Calculated properties

| Crystal | Space group | Case | Theory | Remark | Result | experimental value |
|---|---|---|---|---|---|---|
| romarchite (tin monoxide) | - | sheet, layer count 5 | PBEsol+D3(BJ) | doubtful: the gap is so narrow that the bands may be crossed or inverted | computed smallest direct gap 1.685 eV | bulk SnO (P4/nmm): smallest direct gap 2.27 eV |
| lanthanum (La) | - | (0001) film, ca. 9 Å thick, outermost lanthanum exchanged for samarium | DFT-PBE | - | work function 2.86 eV | - |
| Li$_{3}$AlGa$_{2}$S$_{6}$ | C2, #5 | sheet, layer count 1 | r2SCAN+D3(BJ)-ATM | - | formation energy -1.06 eV per atom | - |
| MgSiO3 | C2/m | - | DFT-PBE | - | transverse speed of sound in a polycrystal 4.905 km/s; elastic Debye temperature 741.3 K | MgSiO3 (perovskite, Pnma): transverse speed of sound 6.58 km/s (298 K); MgSiO3 (phase not stated): Debye temperature 710 K |